HSE06 run on wurtzite gallium nitride (P6_3mc), iron atom occupying a gallium lattice site adjacent to a cadmium atom occupying a gallium lattice site, charge -1, spin 5/2, about Cs symmetry, nucleus: Ga with 4 N at 1.90 to 1.95 Å, 3.24 Å from the atom with the most spin, mean of 2 alike finished: CQ(⁶⁹Ga) = -11.7 MHz, η_EFG = 0.29, spin-up minus spin-down electron count in the atom's Voronoi cell = 0.008 electrons, integrated s spin density inside the atomic PAW sphere = 0.002 electrons, l = 1 component of the spin population in the atom's PAW sphere = 0.004 electrons, Nd↑ − Nd↓ in the atom's PAW sphere = 0.003 electrons